First-principles data

| Crystal | Symmetry | System | Functional | Average volume per atom [Å3/atom] |
|---|---|---|---|---|
| YCuOTe | No. 129 | at 5 GPa | PET-OMat-S (machine-learned potential) | 18 |